Calculations on a (011)-oriented surface of Al1 Ni3 Sc3 [#63] (NM calculation) with r²SCAN yield a surface energy of 1.6 J m⁻². Calculations on a (10-1)-oriented surface of Bi1 Li3 O4 [#13] with r²SCAN yield a surface energy of 0.8 J m⁻². Calculations on a (001)-oriented surface of Si1 Te1 Th1 [#139] with r²SCAN+rVV10 yield a surface energy of 0.4 J m⁻². Calculations on a (110)-oriented surface of perovskite KMgF3 [#221] with r²SCAN yield a surface energy of 0.9 J m⁻². Calculations on the (011) surface of CuPdS2 [Pmna] with r²SCAN yield a surface energy of 0.6 J m⁻². Calculations on a (011)-oriented surface of Fe11 V1 Y1 [#44] with r²SCAN yield a surface energy of 2.1 J m⁻². With r²SCAN, we obtain for a (501)-oriented surface of Al1 Ca2 O5 V1 [#46] (remark: may be polar) a surface energy of 1.6 J m⁻². Calculations on a (121)-oriented surface of Co2 N1 [#58] with r²SCAN yield a surface energy of 1.4 J m⁻². With r²SCAN, we obtain for a (111)-oriented surface of ordered In1.5Ga0.5O3 [#206] a surface energy of 1.0 J m⁻². Calculations on a (11-20)-oriented surface of Mn1 S2 Zn1 [#156] with r²SCAN yield a surface energy of 0.5 J m⁻². With r²SCAN, we obtain for a (0001)-oriented surface of Mn6 Sn6 Tm1 [#191] a surface energy of 0.8 J m⁻². Calculations on a (110)-oriented surface of Mg1 Ni2 Sc6 [#71] (NM calculation) with r²SCAN yield a surface energy of 1.2 J m⁻². With r²SCAN, we obtain for the (100) surface of ZrNF [P21/c] a surface energy of 0.8 J m⁻². With r²SCAN+rVV10, we obtain for the (100) surface of Hg2CdS3 [Cmc21] a surface energy of 0.3 J m⁻². Calculations on a (201)-oriented surface of Al1 Be1 H5 [#4] with r²SCAN yield a surface energy of 0.3 J m⁻². With r²SCAN+rVV10, we obtain for a (010)-oriented surface of orthorhombic MgSiN2 a surface energy of 2.4 J m⁻².